glassy InGaZnO4, O atom (bonded to 1 In and 2 Zn; 3.62 Å from the defect) at interstitial H (charge +1; as a hydroxyl; nearest metals Zn at 2.5 Å, Ga at 2.5 Å, In at 2.6 Å, Zn at 2.6 Å and In at 2.9 Å) / HSE06 on r2SCAN geometries (remark: such values missed their lab check; a learned potential made the glass; includes a lasting rearrangement of the glass) / ¹⁷O quadrupolar coupling constant C_Q 6.43 MHz
a-In–Ga–Zn–O with cation ratio In:Ga:Zn = 2:1:2, O atom (bonded to 2 Ga and 1 Zn; 3.77 Å from the defect) at an O vacancy (charge 0; the missing O was bonded to 2 In and 2 Zn; nearest metals Zn at 1.6 Å, Zn at 1.7 Å, In at 1.9 Å, In at 2.6 Å and Ga at 3.4 Å) / r2SCAN (remark: such values missed their lab check; a learned potential made the glass) / ¹⁷O quadrupolar coupling constant C_Q 3.99 MHz / quadrupolar asymmetry 0.36
glassy In2O3, O atom (bonded to 3 In; 3.83 Å from the defect) at interstitial H (charge -1; as a hydroxyl; nearest metals In at 2.6 Å, In at 2.7 Å, In at 2.8 Å, In at 2.9 Å and In at 2.9 Å) / LAK on r2SCAN geometries (remark: such values missed their lab check; a learned potential made the glass; it may ionize in a larger cell; metals trap two of the electrons, and in HSE06 such forms are almost never as stable as charge +1; includes a lasting rearrangement of the glass) / ¹⁷O quadrupolar coupling constant C_Q 4.59 MHz
amorphous In-Ga-Zn oxide (In:Ga:Zn = 1:3:2), O atom (bonded to 2 Ga and 1 Zn; 3.66 Å from the defect) at an O vacancy holding one H (charge +1; as H on metal; the missing O was bonded to 1 In and 2 Ga; nearest metals Ga at 1.9 Å, Ga at 1.9 Å, In at 2.7 Å, Zn at 3.4 Å and In at 3.5 Å) / LAK on r2SCAN geometries (remark: such values missed their lab check; a learned potential made the glass) / ¹⁷O quadrupolar coupling constant C_Q 5.22 MHz
amorphous InGaO_x (In/Ga = 1/1), O atom (bonded to 2 In and 2 Ga at 1.89 to 2.30 Å), defect-free, quenched sample 2 / r2SCAN with semicore states (remark: such values missed their lab check; a learned potential made the glass) / ¹⁷O quadrupolar coupling constant C_Q 1.67 MHz
a-In–Ga–Zn–O with cation ratio In:Ga:Zn = 1:1:4, O atom (bonded to 1 In and 3 Zn; 2.29 Å from the defect) at interstitial H (charge +1; as a hydroxyl; nearest metals Zn at 2.3 Å, Zn at 2.4 Å, Zn at 2.5 Å, Zn at 2.6 Å and In at 2.7 Å) / LAK on r2SCAN geometries (remark: such values missed their lab check; a learned potential made the glass; the sign means little, as η is near 1) / ¹⁷O quadrupolar coupling constant C_Q 2.36 MHz
a-In–Ga–Zn–O with cation ratio In:Ga:Zn = 2:1:3, O atom (bonded to 2 In and 2 Zn; to 1 In and 3 Zn without the defect; 2.83 Å from the defect) at interstitial H (charge -1; as a hydroxyl; nearest metals Zn at 2.3 Å, Zn at 2.4 Å, Zn at 2.5 Å, In at 2.5 Å and Zn at 2.7 Å) / LAK on r2SCAN geometries (remark: such values missed their lab check; a learned potential made the glass; it may ionize in a larger cell; metals trap two of the electrons, and in HSE06 such forms are almost never as stable as charge +1; includes a lasting rearrangement of the glass) / ¹⁷O quadrupolar coupling constant C_Q -2.50 MHz
a-In–Ga–Zn–O with cation ratio In:Ga:Zn = 3:1:2, O atom (bonded to 2 In and 1 Zn; 3.91 Å from the defect) at interstitial H (charge -1; as H on metal; nearest metals Zn at 1.7 Å, In at 2.0 Å, Ga at 2.9 Å, Zn at 2.9 Å and Zn at 3.2 Å) / HSE06 on r2SCAN geometries (remark: such values missed their lab check; a learned potential made the glass; usually not the lowest form at this charge) / ¹⁷O quadrupolar coupling constant C_Q -3.54 MHz
a-In–Ga–Zn–O with cation ratio In:Ga:Zn = 1:2:1, O atom (bonded to 2 In, 1 Ga and 1 Zn at 1.99 to 2.20 Å), defect-free, quenched sample 1 / r2SCAN with semicore states (remark: such values missed their lab check; a learned potential made the glass) / ¹⁷O quadrupolar coupling constant C_Q -2.52 MHz
a-In–Ga–Zn–O with cation ratio In:Ga:Zn = 2:3:1, O atom (bonded to 1 In, 1 Ga and 1 Zn; 3.82 Å from the defect) at an O vacancy (charge +2; the missing O was bonded to 2 Ga and 1 Zn; nearest metals Zn at 1.6 Å, Ga at 2.4 Å, Ga at 2.7 Å, Zn at 3.5 Å and Ga at 3.5 Å) / r2SCAN (remark: such values missed their lab check; a learned potential made the glass) / ¹⁷O quadrupolar coupling constant C_Q 3.88 MHz / quadrupolar asymmetry 0.70
amorphous InGaO_x (In/Ga = 2/1), O atom (bonded to 2 In and 1 Ga; to 3 In without the defect; 3.73 Å from the defect) at interstitial H (charge +1; as a hydroxyl; nearest metals Ga at 2.3 Å, Ga at 2.5 Å, In at 2.7 Å, In at 3.1 Å and In at 3.3 Å) / LAK on r2SCAN geometries (remark: such values missed their lab check; a learned potential made the glass; includes a lasting rearrangement of the glass) / ¹⁷O quadrupolar coupling constant C_Q 4.98 MHz
amorphous In-Ga-Zn oxide (In:Ga:Zn = 1:1:2), O atom (bonded to 4 Zn; 3.33 Å from the defect) at an O vacancy holding one H (charge -1; as H on metal; the missing O was bonded to 1 Ga and 2 Zn; nearest metals Zn at 1.6 Å, Zn at 1.9 Å, Ga at 2.0 Å, Zn at 2.9 Å and Ga at 3.3 Å) / LAK on r2SCAN geometries (remark: such values missed their lab check; a learned potential made the glass; it may ionize in a larger cell; metals trap two of the electrons, and in HSE06 such forms are almost never as stable as charge +1) / ¹⁷O quadrupolar coupling constant C_Q 1.07 MHz
a-In–Ga–Zn–O with cation ratio In:Ga:Zn = 1:3:6, O atom (bonded to 1 In, 1 Ga and 2 Zn; 2.95 Å from the defect) at an O vacancy holding one H (charge +1; as H on metal; the missing O was bonded to 1 In, 1 Ga and 1 Zn; nearest metals Ga at 2.0 Å, Zn at 2.3 Å, In at 2.7 Å, Zn at 3.3 Å and Zn at 3.5 Å) / r2SCAN (remark: such values missed their lab check; a learned potential made the glass; includes a lasting rearrangement of the glass; the sign means little, as η is near 1) / ¹⁷O quadrupolar coupling constant C_Q -4.05 MHz / quadrupolar asymmetry 0.94
amorphous In-Zn oxide (In:Zn = 1:3), O atom (bonded to 2 In and 2 Zn; 3.16 Å from the defect) at interstitial H (charge -1; as a hydroxyl; nearest metals Zn at 2.3 Å, Zn at 2.5 Å, Zn at 2.6 Å, In at 2.7 Å and Zn at 3.0 Å) / HSE06 on r2SCAN geometries (remark: such values missed their lab check; a learned potential made the glass; it may ionize in a larger cell; metals trap two of the electrons, and in HSE06 such forms are almost never as stable as charge +1) / ¹⁷O quadrupolar coupling constant C_Q 1.40 MHz
a-In–Ga–Zn–O with cation ratio In:Ga:Zn = 5:1:3, O atom (bonded to 2 In and 1 Zn at 1.98 to 2.11 Å), defect-free, quenched sample 1 / HSE06 on r2SCAN geometries (remark: such values missed their lab check; a learned potential made the glass) / ¹⁷O quadrupolar coupling constant C_Q 5.69 MHz
a-In–Ga–Zn–O with cation ratio In:Ga:Zn = 1:4:1, O atom (bonded to 1 In and 2 Ga; 3.84 Å from the defect) at an O vacancy holding one H (charge +1; as H on metal; the missing O was bonded to 3 Ga; nearest metals Ga at 1.8 Å, Ga at 2.0 Å, Ga at 2.1 Å, Ga at 2.8 Å and Ga at 3.4 Å) / r2SCAN (remark: such values missed their lab check; a learned potential made the glass) / ¹⁷O quadrupolar coupling constant C_Q 4.03 MHz / quadrupolar asymmetry 0.65
amorphous Ga2O3, O atom (neighbours Ga at 1.88 Å (which has 5 O), Ga at 1.94 Å (5 O), Ga at 1.96 Å (5 O); 2.52 Å from the defect) at interstitial H (charge -1; as H on metal; nearest metals Ga at 1.6 Å, Ga at 2.1 Å, Ga at 2.8 Å, Ga at 2.8 Å and Ga at 3.5 Å) / r2SCAN (remark: such values missed their lab check; a learned potential made the glass; usually not the lowest form at this charge) / ¹⁷O quadrupolar coupling constant C_Q 4.08 MHz / quadrupolar asymmetry 0.42
amorphous InZnO_x (In/Zn = 1/1), O atom (bonded to 3 In and 1 Zn; 3.98 Å from the defect) at an O vacancy (charge 0; the missing O was bonded to 2 In and 2 Zn; nearest metals Zn at 1.6 Å, In at 2.0 Å, Zn at 2.1 Å, In at 2.3 Å and Zn at 3.4 Å) / LAK on r2SCAN geometries (remark: such values missed their lab check; a learned potential made the glass; it may ionize in a larger cell) / ¹⁷O quadrupolar coupling constant C_Q -2.14 MHz